{"formula": "P4132 Ta3Al2C(100) on Immm Rb2PtS2(001)", "xc": "r2SCAN+rVV10", "shortest distance across [Å]": 2.39, "interface dipole [eV]": 3.64}
{"formula": "Ag(110) [Fm-3m] grown on CsBr(110) [Pm-3m]", "xc": "r2SCAN+rVV10", "shortest distance across [Å]": 2.94, "interface dipole [eV]": 1.35}
{"formula": "Pm-3m YB6(111) on P63/mmc Na3P(10-10)", "xc": "r2SCAN+rVV10", "shortest distance across [Å]": 2.03, "interface dipole [eV]": 2.48}
{"formula": "InN(0001)B [P6_3mc] grown on BeSe(111)A [F-43m]", "xc": "r2SCAN+rVV10", "shortest distance across [Å]": 1.68}
{"formula": "Ti2AlC(0001) [P6_3/mmc] grown on ZnP2(001) [P4_32_12]", "xc": "r2SCAN+rVV10", "shortest distance across [Å]": 2.44, "interface dipole [eV]": 0.587}
{"formula": "Al(111) [Fm-3m] grown on Te4O9(0001) [R-3]", "xc": "r2SCAN+rVV10", "shortest distance across [Å]": 1.80, "interface dipole [eV]": 0.202}
{"formula": "Rb2PtS2(001) [Immm] grown on In2O3(100) [Ia-3]", "xc": "r2SCAN+rVV10", "shortest distance across [Å]": 2.37}
{"formula": "Cu(111) [Fm-3m] grown on BaMg2As2(10-11) [P-3m1]", "xc": "r2SCAN+rVV10", "shortest distance across [Å]": 2.52, "interface dipole [eV]": 2.34}
{"formula": "FeAl3Si2(100) [Pbcn] grown on ZrO2(110) [P2_1/c]", "xc": "r2SCAN+rVV10", "shortest distance across [Å]": 1.78, "interface dipole [eV]": 1.62}
{"formula": "Cu(111) [Fm-3m] grown on CaCd2Sb2(01-11) [P-3m1], lattice match 4", "xc": "r2SCAN+rVV10", "shortest distance across [Å]": 2.48, "interface dipole [eV]": 0.287}
{"formula": "Ag(110) [Fm-3m] grown on NbBO4(110) [I4_1/amd]", "xc": "r2SCAN+rVV10", "shortest distance across [Å]": 2.24, "interface dipole [eV]": -1.37}
{"formula": "TaNi2(001) [I4/mmm] grown on KZnF3(100) [Pm-3m], lattice match 2", "xc": "r2SCAN+rVV10", "shortest distance across [Å]": 2.03, "interface dipole [eV]": 0.475}
{"formula": "Pnnm PtGe2(101) on Fm-3m KCl(100)", "xc": "r2SCAN+rVV10", "shortest distance across [Å]": 2.88, "interface dipole [eV]": 1.49}
{"formula": "Fm-3m Rh(110) on P-43m Cu3VS4(110)", "xc": "r2SCAN+rVV10", "shortest distance across [Å]": 2.15, "interface dipole [eV]": -0.946}
{"formula": "Ti(0001) [P6_3/mmc] grown on Ag2BaGeS4(100) [I-42m]", "xc": "r2SCAN+rVV10", "shortest distance across [Å]": 2.31, "interface dipole [eV]": 0.0343}
{"formula": "Cr5B3(001) [I4/mcm] grown on ZnAl2Se4(100) [I-4]", "xc": "r2SCAN+rVV10", "shortest distance across [Å]": 2.41, "interface dipole [eV]": -1.81}